formula & system & functional & normal kinetic energy of SiBr at 77.82 fs [eV] & normal kinetic energy of SiBr at 91.34 fs [eV] & normal kinetic energy of SiBr at 104.44 fs [eV] \\
\hline
clean Si(100)-p(2×2) buckled-dimer surface after addition of 1.7 Br atoms per nm² & recoil ejection of SiBr from the surface, single 16.93 eV recoil event, entire SiBr fragment knocked perpendicularly away from the surface, initially held by 3 Si–Si bonds with its Si atom 2.08 Å lower than the highest atom, lateral cell area 1.18 nm², 0 K & r²SCAN molecular dynamics & 8.33 & 8.03 & 7.92 \\